First-principles data

## organosilica glass (SiCOH) with Si:CH3 = 3:2 (model composition Si27C18O45H54), reaction Si-O + HCl → Si-Cl + H-O of one molecule with one Si-O bond, at one 1.63 Å bond picked for a low transition state, with the attacked Si bonded to 3 O and 1 C, and the leaving O to 2 Si at an angle of 140° to the bond
PBE0-D3(BJ) on r2SCAN+rVV10 geometries results
remark: not checked against measurements; the glass is a bond-switching model
energy of the molecule beside the bond before it reacts (relative to the free gas and the empty glass): -0.36 eV

## silicon-rich amorphous SiN:H containing 13 at.% hydrogen (modeled as Si52N56H16), reaction Si-N + H2 → Si-H + H-N of one molecule with one Si-N bond, at one 1.75 Å bond picked as typical, with the attacked Si bonded to 4 N, and the leaving N to 3 Si at angles of 125° and 127° to the bond
r2SCAN on r2SCAN+rVV10 geometries results
remark: not checked against measurements; the glass is a bond-switching model
energy of the molecule beside the bond before it reacts (relative to the free gas and the empty glass): -0.04 eV